Computed values

PBEsol predicts that the La6GaSn2 (10-10) surface (space group P-62m, no. 189) (21.2 Å film) has an E_surf of 1.00 J m⁻².